Calculated properties

PBEsol run on V₃PtZn₈ (space group P4/mmm, tetragonal) (remark: not the ground state) finished: density of states within about 0.4 eV of the Fermi energy = 0.665 states/eV per atom, spin polarization near the Fermi level = 14.49 %, highest spin magnetic moment among all atomic sites = 1.156 μB
r2SCAN run on PtSn₄ (space group Ccce, orthorhombic), +3% uniaxial strain along [001], other dimensions held finished: ⟨dNN⟩ = 2.810 Å, shortest Sn nearest-neighbour distance = 2.810 Å, longest Sn bond length in the first coordination shell = 2.850 Å
LDA run on 2H-WSe₂, +4.5% shear strain between [1-100] and [0001] (remark: doubtful) finished: electron band mass = 0.44 m_0
PBE run on Nb₅P₆ (space group P6₃/mcm, hexagonal) finished: ΔEf = -0.7 eV atom⁻¹
PBEsol run on hcp Hf (space group P63/mmc) (remark: doubtful) finished: ⟨dNN⟩ = 3.099 Å, average distance from the Hf site to its 12 nearest neighbors = 3.133 Å
PBE+D3(BJ) run on PdNiTe₄ (space group P2/m, monoclinic) finished: average volume per atom = 23 Å³ per atom
BLYP run on SrCaVO₄ (space group I4mm, tetragonal) finished: density of states within about 0.2 eV of the Fermi energy = 0.311 states/eV per atom, spin polarization near the Fermi level = 83.36 %, highest spin magnetic moment among all atomic sites = 0.782 μB
WC run on SrPbTi₂O₆ (space group Pmm2, orthorhombic), +0.8% biaxial strain in the (100) plane finished: computed energy band gap = 2.0 eV; vs measured: Pb0.5Sr0.5TiO3 (alloy): optical gap = 3.55 eV (film)